DFT results

crystal; symmetry; case; functional; remark; result
diamond cubic Si; Fd-3m; Bi on Si's site next to Sn on Si's site; DFT (r2SCAN); -; "lowest energy found relative to the nearest pair (charge +1, 3.85 Å apart) 0.05 eV; lowest energy found relative to the nearest pair (charge +1, 4.52 Å apart) -0.01 eV; lowest energy found relative to the nearest pair (charge +1, 5.45 Å apart) 0.01 eV"
2H-MoS2; -; S vacancy paired with a W atom occupying a Mo lattice site (V_{S}–W_{Mo}); DFT (r2SCAN); -; "lowest energy found relative to the nearest pair (charge 0, 3.98 Å apart) -0.04 eV; lowest energy found relative to the nearest pair (charge 0, 4.61 Å apart) -0.03 eV; lowest energy found relative to the nearest pair (charge 0, 5.08 Å apart) -0.01 eV"
rutile SnO2; P4_2/mnm, #136; Ga atom occupying a Sn lattice site paired with a Ga atom occupying a Sn lattice site (Ga_{Sn}–Ga_{Sn}); DFT (r2SCAN); -; lowest energy found relative to the nearest pair (charge -2, 4.76 Å apart) -0.15 eV
cubic CdTe; -; Na atom occupying a Cd lattice site paired with a Cl atom occupying a Te lattice site (Na_{Cd}–Cl_{Te}); DFT (r2SCAN); -; lowest energy found relative to the nearest pair (charge 0, 5.44 Å apart) 0.65 eV
zinc-blende GaAs; F-43m; S on As's site next to Si on Ga's site; DFT (r2SCAN); -; lowest energy found relative to the nearest pair (charge +2, 4.7 Å apart) -0.39 eV
monoclinic ZrO2; -; Mg atom occupying a Zr lattice site paired with an Al atom occupying a Zr lattice site (Mg_{Zr}–Al_{Zr}); DFT (r2SCAN); -; lowest energy found relative to the nearest pair (charge -3, 4.56 Å apart) 0.07 eV
bixbyite Y2O3; -; N atom occupying an O lattice site paired with a Hf atom occupying an Y lattice site (N_{O}–Hf_{Y}); DFT (r2SCAN); -; "lowest energy found relative to the nearest pair (charge 0, 4.97 Å apart) 0.45 eV; lowest energy found relative to the nearest pair (charge 0, 5.23 Å apart) 0.41 eV"
alpha-SnO; P4/nmm, #129; N atom occupying an O lattice site paired with a N atom occupying an O lattice site (N_{O}–N_{O}); DFT (r2SCAN); -; "lowest energy found relative to the nearest pair (charge -2, 3.81 Å apart) -0.07 eV; lowest energy found relative to the nearest pair (charge -2, 4.94 Å apart) -0.17 eV"
cubic Sc2O3; Ia-3; Si on Sc's site next to a vacancy of O; DFT (r2SCAN); -; "lowest energy found relative to the nearest pair (charge +3, 4.65 Å apart) 1.34 eV; lowest energy found relative to the nearest pair (charge +3, 4.8 Å apart) 0.46 eV"
diamond-cubic Ge; Fd-3m, #227; substitutional Sb paired with substitutional C (Sb_{Ge}–C_{Ge}); DFT (r2SCAN); -; "lowest energy found relative to the nearest pair (charge +1, 4.01 Å apart) -0.06 eV; lowest energy found relative to the nearest pair (charge +1, 4.71 Å apart) 0.00 eV; lowest energy found relative to the nearest pair (charge +1, 5.68 Å apart) -0.02 eV"
2H-WS2; P63/mmc; O on S's site next to a vacancy of W; DFT (r2SCAN); -; "lowest energy found relative to the nearest pair (charge 0, 3.96 Å apart) 0.37 eV; lowest energy found relative to the nearest pair (charge 0, 4.6 Å apart) 0.34 eV; lowest energy found relative to the nearest pair (charge 0, 5.06 Å apart) 0.12 eV"
alpha-Al2O3; R-3c; Ca on Al's site next to a vacancy of O; DFT (r2SCAN); -; "lowest energy found relative to the nearest pair (charge +1, 3.22 Å apart) 1.51 eV; lowest energy found relative to the nearest pair (charge +1, 3.43 Å apart) 1.55 eV; lowest energy found relative to the nearest pair (charge +1, 3.56 Å apart) 1.45 eV; lowest energy found relative to the nearest pair (charge +1, 3.86 Å apart) 1.24 eV; lowest energy found relative to the nearest pair (charge +1, 4.16 Å apart) 0.63 eV; lowest energy found relative to the nearest pair (charge +1, 4.33 Å apart) 1.14 eV"
wurtzite AlN; P63mc; O on N's site next to O on N's site; DFT (r2SCAN); -; lowest energy found relative to the nearest pair (charge +2, 4.37 Å apart) -0.21 eV
zinc blende Si0.5Ge0.5; -; Sn atom occupying a Ge lattice site paired with a P atom occupying a Si lattice site (Sn_{Ge}–P_{Si}), modeled as an ordered alloy; DFT (r2SCAN); P_Si–Sn_Ge(+1) can rearrange into a lower defect; lowest energy found relative to the nearest pair (charge +1, 4.6 Å apart) 0.21 eV
wurtzite ZnO; P63mc; Ga on Zn's site next to a vacancy of O; DFT (r2SCAN); -; "lowest energy found relative to the nearest pair (charge +3, 3.23 Å apart) -0.31 eV; lowest energy found relative to the nearest pair (charge +3, 3.79 Å apart) -0.47 eV; lowest energy found relative to the nearest pair (charge +3, 4.57 Å apart) -0.50 eV"
ZrSiO4; I41/amd; P on Si's site next to Y on Zr's site; DFT (r2SCAN); -; lowest energy found relative to the nearest pair (charge 0, 4.68 Å apart) 0.23 eV
monoclinic Ga2O3; -; N atom occupying an O lattice site paired with a Hf atom occupying a Ga lattice site (N_{O}–Hf_{Ga}); DFT (r2SCAN); -; lowest energy found relative to the nearest pair (charge 0, 3.64 Å apart) -0.01 eV
zinc blende ZnSe; F-43m, #216; In atom occupying a Zn lattice site paired with a Cl atom occupying a Se lattice site (In_{Zn}–Cl_{Se}); DFT (r2SCAN); -; lowest energy found relative to the nearest pair (charge +2, 4.7 Å apart) -0.23 eV
β-Si3N4; -; Hf atom occupying a Si lattice site paired with a C atom occupying a Si lattice site (Hf_{Si}–C_{Si}); DFT (r2SCAN); -; lowest energy found relative to the nearest pair (charge 0, 3.89 Å apart) 0.92 eV
bixbyite In2O3; Ia-3, #206; O vacancy paired with a Ga atom occupying an In lattice site (V_{O}–Ga_{In}); DFT (r2SCAN); -; "lowest energy found relative to the nearest pair (charge +2, 4.78 Å apart) 0.61 eV; lowest energy found relative to the nearest pair (charge +2, 4.98 Å apart) 0.27 eV"
cubic ZnTe; F-43m, #216; Al atom occupying a Zn lattice site paired with an Al atom occupying a Zn lattice site (Al_{Zn}–Al_{Zn}); DFT (r2SCAN); -; lowest energy found relative to the nearest pair (charge +2, 6.11 Å apart) -0.11 eV
CuAu-I ordered InGaAs2; P-4m2; Te on As's site next to a vacancy of Ga, an ordered alloy; DFT (r2SCAN); -; "lowest energy found relative to the nearest pair (charge -2, 4.84 Å apart) 0.53 eV; lowest energy found relative to the nearest pair (charge -2, 5.01 Å apart) 0.54 eV"
beta-SiC; -; C-on-Si antisite paired with a C-on-Si antisite (C_{Si}–C_{Si}); DFT (r2SCAN); -; lowest energy found relative to the nearest pair (charge 0, 4.36 Å apart) -0.04 eV
zinc blende InP; F-43m, #216; Sn atom occupying an In lattice site paired with an O atom occupying a P lattice site (Sn_{In}–O_{P}); DFT (r2SCAN); -; lowest energy found relative to the nearest pair (charge +2, 4.9 Å apart) -0.36 eV